Computed values

r2SCAN predicts that the (10-14) surface plane of rhombohedral CaZrO3 (calcium zirconium oxide) [R-3c, no. 167] (outermost layer O, subsurface CaZrO) has an energy of occupied surface states above the valence band maximum of 0.15 eV and a mean in-plane tensile surface stress of 0.5 N/m.